{"compound": "amorphous SiO2 functionalized with 4.1 Si-CH3 groups per square nanometer", "system": "reaction Ru(tmm)(CO)3 → RuC7H6O3(CH3)* (in which the surface's Si-C bond parts, with what it took from the surface in brackets; Ru(tmm)(CO)3 = tricarbonyl(trimethylenemethane)ruthenium), lateral cell area 1.45 nm², under 10 Pa of gas", "method": "transition-state theory on optB88-vdW//r²SCAN+rVV10", "remark": "r2SCAN+rVV10 missed its lab check on sticking probabilities; may include the release of crowding strain; one patch of a glass that a learned potential made; the saddle may be that of another motion; the slab may have a lower form; with estimated vibrations", "log10 of the net rate per site in s⁻¹ at 150 °C, ignoring competing reactions": -31.8, "log10 of the net rate per site in s⁻¹ at 250 °C, ignoring competing reactions": -25.4, "log10 of the net rate per site in s⁻¹ at 350 °C, ignoring competing reactions": -21.0, "log10 of the net rate per site in s⁻¹ at 450 °C, ignoring competing reactions": -17.8}
{"compound": "bare Ru(0001)", "system": "reaction [C4H9S]* + Ru(C6H6)(chd) → [C4H9S]Ru(C6H6)* + chd (Ru(C6H6)(chd) = (benzene)(1,3-cyclohexadiene)ruthenium) at a full inhibitor layer of butanethiol (bound by BuSH → C4H9S* + ½ H2; 5.7 per nm²), 1.57 nm² cell, gas at 10 Pa", "method": "transition-state theory on r²SCAN+rVV10", "remark": "not checked against measurements; from a constrained structure, not a true saddle; the final products' energy is unknown; with estimated vibrations", "log10 of the net rate per site in s⁻¹ at 150 °C, ignoring competing reactions": -76.4, "log10 of the net rate per site in s⁻¹ at 250 °C, ignoring competing reactions": -62.1, "log10 of the net rate per site in s⁻¹ at 350 °C, ignoring competing reactions": -52.3}
{"compound": "non-crystalline Al2O3 with 7.2 surface OH groups per square nanometer", "system": "reaction [CH3S]* + Mo(CO)6 → [CH3S]Mo(CO)5* + CO at a full inhibitor layer of methanethiol (bound by MeSH + OH* → CH3S* + H2O; 4.5 per nm²), less one molecule per cell,, lateral cell area 1.11 nm², under 10 Pa of gas", "method": "transition-state theory on HSE06-D3(BJ)//r²SCAN+rVV10", "remark": "not checked against measurements; an unconfirmed saddle; one patch of a glass that a learned potential made; the slab has a lower form; with estimated vibrations", "log10 of the net rate per site in s⁻¹ at 150 °C, ignoring competing reactions": -3.9, "log10 of the net rate per site in s⁻¹ at 250 °C, ignoring competing reactions": -3.2, "log10 of the net rate per site in s⁻¹ at 350 °C, ignoring competing reactions": -2.7}
{"compound": "amorphous Si3N4 with 4.3 NH2 and 4.3 NH per nm²", "system": "reaction WF6 → WF5* + F* at a full inhibitor layer of acetylacetone (enol) (bound by Hacac + NH2* → C5H7O2* + NH3; 3.4 per nm²), less one molecule per cell,, 1.16 nm² cell, gas at 10 Pa", "method": "transition-state theory on r²SCAN+rVV10", "remark": "not checked against measurements; a product has no bond to the surface, and might desorb; a surface atom is drawn up, over an unknown barrier; an unconfirmed saddle; its edge-sharing tetrahedra may be unusually reactive; one patch of a glass that a learned potential made; the slab has a lower form; with estimated vibrations", "log10 of the net rate per site in s⁻¹ at 250 °C, ignoring competing reactions": -10.3, "log10 of the net rate per site in s⁻¹ at 400 °C, ignoring competing reactions": -7.8, "log10 of the net rate per site in s⁻¹ at 550 °C, ignoring competing reactions": -6.2}
{"compound": "bare TiN(100) slab", "system": "reaction Zr(NMe2)4 → C8H23N4Zr* + H* (by C-H scission, on the surface's metal atoms; Zr(NMe2)4 = tetrakis(dimethylamido)zirconium) at a full inhibitor layer of aniline (bound by aniline → C6H6N* + ½ H2; 4.5 per nm²), lateral cell area 1.78 nm², under 10 Pa of gas", "method": "transition-state theory on rev-vdW-DF2//r²SCAN+rVV10", "remark": "not checked against measurements; a higher saddle may lie on the way; an unconfirmed saddle; assumes that the H is carried off; its electronic state is in doubt; with estimated vibrations", "log10 of the net rate per site in s⁻¹ at 150 °C, ignoring competing reactions": -37.7, "log10 of the net rate per site in s⁻¹ at 250 °C, ignoring competing reactions": -31.9, "log10 of the net rate per site in s⁻¹ at 350 °C, ignoring competing reactions": -28.0}
{"compound": "non-crystalline HfO2 with 6.7 surface OH groups per square nanometer", "system": "reaction O-H* + HfCp(NMe2)3 → O-Hf(C5H5)(NMe2)2* + HNMe2 (HfCp(NMe2)3 = (cyclopentadienyl)tris(dimethylamido)hafnium) at a full inhibitor layer of butyltrihydroxysilane (bound by Si(nBu)(OH)3 + OH* → SiC4H11O3* + H2O; 4.2 per nm²), less one molecule per cell,, lateral cell area 1.19 nm², under 10 Pa of gas", "method": "transition-state theory on HSE06-D3(BJ)//r²SCAN+rVV10", "remark": "not checked against measurements; a lower path may exist; from a constrained structure, not a true saddle; one patch of a glass that a learned potential made; the final products' energy is unknown; the reference layer relaxed to a lower form; with estimated vibrations", "log10 of the net rate per site in s⁻¹ at 150 °C, ignoring competing reactions": -53.0, "log10 of the net rate per site in s⁻¹ at 250 °C, ignoring competing reactions": -44.3, "log10 of the net rate per site in s⁻¹ at 350 °C, ignoring competing reactions": -38.3}
{"compound": "bare W(110) slab", "system": "reaction Mo(PhEt)2 → C16H19Mo* + H* (by C-H scission; Mo(PhEt)2 = bis(ethylbenzene)molybdenum) at a full inhibitor layer of ethanol (bound by EtOH → C2H5O* + ½ H2; 6.7 per nm²), lateral cell area 1.48 nm², under 10 Pa of gas", "method": "transition-state theory on rev-vdW-DF2//r²SCAN+rVV10", "remark": "not checked against measurements; an unconfirmed saddle; assumes that the H is carried off; with estimated vibrations", "log10 of the net rate per site in s⁻¹ at 150 °C, ignoring competing reactions": -23.0, "log10 of the net rate per site in s⁻¹ at 250 °C, ignoring competing reactions": -19.2, "log10 of the net rate per site in s⁻¹ at 350 °C, ignoring competing reactions": -16.6}
{"compound": "non-crystalline TiO2 with 4.1 surface OH groups per square nanometer", "system": "reaction MoCp2H2 → MoH(C5H5)2* + H* (MoCp2H2 = bis(cyclopentadienyl)dihydridomolybdenum), lateral cell area 1.46 nm², under 10 Pa of gas", "method": "transition-state theory on HSE06-D3(BJ)//r²SCAN+rVV10", "remark": "r2SCAN+rVV10 missed its lab check on sticking probabilities; one patch of a glass that a learned potential made; the product can fall back, so it assumes a further step that takes 1 s; with estimated vibrations", "log10 of the net rate per site in s⁻¹ at 150 °C, ignoring competing reactions": -16.1, "log10 of the net rate per site in s⁻¹ at 250 °C, ignoring competing reactions": -13.0, "log10 of the net rate per site in s⁻¹ at 350 °C, ignoring competing reactions": -12.0, "log10 of the net rate per site in s⁻¹ at 450 °C, ignoring competing reactions": -12.0}
{"compound": "bare Cu(111) slab", "system": "reaction Ru(tmm)(CO)3 → Ru(CO)3* + tmm* (Ru(tmm)(CO)3 = tricarbonyl(trimethylenemethane)ruthenium) at a full inhibitor layer of CF3COOH (bound by CF3COOH → C2O2F3* + ½ H2; 6.1 per nm²), lateral cell area 1.48 nm², under 10 Pa of gas", "method": "transition-state theory on r²SCAN+rVV10", "remark": "not checked against measurements; a surface atom is drawn up, over an unknown barrier; from a constrained structure, not a true saddle; the final products' energy is unknown; with estimated vibrations", "log10 of the net rate per site in s⁻¹ at 150 °C, ignoring competing reactions": -41.5, "log10 of the net rate per site in s⁻¹ at 250 °C, ignoring competing reactions": -33.6, "log10 of the net rate per site in s⁻¹ at 350 °C, ignoring competing reactions": -28.3}
{"compound": "Si(100)-(2×1) surface with one NH2 and one H per dimer and all NH2 groups aligned on one side of the row", "system": "reaction NH2* + BuSH → SBu* + NH3 (BuSH = butanethiol), lateral cell area 1.18 nm², under 10 Pa of gas", "method": "transition-state theory on ωB97M-V//r²SCAN+rVV10", "remark": "r2SCAN+rVV10 missed its lab check on sticking probabilities", "log10 of the net rate per site in s⁻¹ at 150 °C, ignoring competing reactions": -4.2, "log10 of the net rate per site in s⁻¹ at 250 °C, ignoring competing reactions": -3.8, "log10 of the net rate per site in s⁻¹ at 350 °C, ignoring competing reactions": -3.6, "log10 of the net rate per site in s⁻¹ at 450 °C, ignoring competing reactions": -3.4}